* CuMn$_{3}$Te$_{4}$ (P-43m): r2SCAN meta-GGA E$_{form}$ -0.42 eV/atom
* Ag$_{2}$PdPtS$_{4}$ (Pbam), (100) slab: r2SCAN meta-GGA γ$_{surf}$ 0.58 J m⁻²
* Rb6ZnTl6Sn6 (R-3): r2SCAN meta-GGA volume 37.7 Å³ per atom
* LiCu$_{2}$TaS$_{4}$ (P-42m): r2SCAN meta-GGA volume 22.8 Å³ per atom
* MgGeWO$_{6}$ (P4$_{2}$nm), temperature: 300: r2SCAN+U lattice thermal conductivity along the most conductive direction at 300 K (BTE, r2SCAN+U) 12.28 W/m·K, average κ$_{L}$ at 300 K without isotope scattering (r2SCAN+U, phonon BTE) 11.49 W/m·K, four-phonon contribution to the total scattering rate of heat-carrying phonons at 300 K (BTE, r2SCAN+U) 3.3 %, Λ$_{50}$ (r2SCAN+U phonon BTE, 300 K) 55.9 nm, a-axis lattice thermal conductivity κ$_{lat}$ at 300 K (r2SCAN+U, phonon BTE) 12.28 W/m·K, b-axis κ$_{L}$ at 300 K from the phonon BTE with r2SCAN+U 12.28 W/m·K
* HfTiN2 (R-3m): DFT (PBEsol) net spin moment 0.00 μB/atom
* NbMo$_{2}$Ga (F-43m), no spin: r2SCAN meta-GGA E$_{form}$ 0.01 eV/atom
* HfTi$_{3}$ (P6$_{3}$/mmc): r2SCAN, from the Fermi surface ⟨ħω_p⟩ 3.60 eV
* Mg$_{3}$Ga$_{8}$Se$_{9}$S$_{6}$ (P1), (010) slab: r2SCAN meta-GGA γ$_{surf}$ 0.50 J m⁻²
* Sb$_{4}$TeS$_{5}$ (Pmc2$_{1}$): r2SCAN+D4 density 4.72 g/cm^3
* Mg$_{4}$CuAg$_{3}$Sb$_{4}$ (P-43m): r2SCAN meta-GGA compression modulus 67 GPa
* MoN2 (P-6m2): HSE06 hybrid DFT computed smallest direct band-gap energy E$_{g}$,dir 1.81 eV, density 7.42 g/cm^3, ΔE vs. competing phases 57 meV atom⁻¹